Simulation summary

SrCaTi$_{2}$O$_{6}$ (space group No. 26) by DFT (r2SCAN) → compression modulus 157 GPa
Cd$_{6}$ZnSb$_{2}$Te$_{4}$ (space group No. 5) by r2SCAN+rVV10 → compression modulus 41 GPa
Y$_{2}$PtGe (space group No. 38) by DFT (r2SCAN) → compression modulus 97 GPa
Sr$_{5}$Pb$_{3}$F (space group No. 140) by DFT (r2SCAN) → compression modulus 32 GPa
Ni$_{2}$MoO$_{6}$ (space group No. 60) by r2SCAN+U → compression modulus 141 GPa
Ta$_{15}$C$_{13}$ (space group No. 12) by DFT (r2SCAN) → compression modulus 295 GPa
Co$_{4}$Ni$_{4}$PtAl (space group No. 65) by DFT (r2SCAN) → compression modulus 214 GPa
BaScSi (space group No. 129) by r2SCAN+rVV10 → compression modulus 41 GPa
KBa$_{4}$C$_{12}$H$_{8}$ (space group No. 164) by r2SCAN+rVV10 → compression modulus 62 GPa
CsHf6O2N7 (space group C2/m) by r2SCAN+rVV10 → compression modulus 79 GPa
Na$_{3}$Bi$_{2}$O$_{6}$ (space group No. 5) by DFT (r2SCAN) → compression modulus 53 GPa
LiNO3 (space group R-3c) by DFT (r2SCAN) → compression modulus 46 GPa [measured: bulk modulus 40 GPa]
VP$_{2}$O$_{7}$ (space group No. 4) by r2SCAN+U → compression modulus 71 GPa
IrPS (space group No. 29) by r2SCAN+rVV10 → compression modulus 208 GPa
Al$_{2}$W$_{3}$N$_{6}$ (space group No. 63) by DFT (r2SCAN) → compression modulus 228 GPa
SrGeTe2 (space group R-3m) by DFT (r2SCAN) → compression modulus 42 GPa
Ca$_{2}$Pd$_{7}$Al (space group No. 123) by DFT (r2SCAN) → compression modulus 116 GPa
Li$_{3}$GdN$_{2}$ (space group No. 206) by r2SCAN+rVV10 → compression modulus 84 GPa
Ba$_{6}$Bi$_{4}$O (space group No. 128) by r2SCAN+rVV10 → compression modulus 29 GPa
Al$_{16}$O$_{23}$ (space group No. 1) by DFT (r2SCAN) → compression modulus 194 GPa
TlHf2N3 (space group P-3m1) by DFT (r2SCAN) → compression modulus 142 GPa
Ba2Ge3Si (space group R32) by r2SCAN+rVV10 → compression modulus 52 GPa
PbO$_{2}$ (space group No. 61) by DFT (r2SCAN) → compression modulus 137 GPa [measured: PbO2 (P42/mnm): bulk modulus 170 GPa]
NdTa$_{3}$O$_{9}$ (space group No. 11) by DFT (r2SCAN) → compression modulus 146 GPa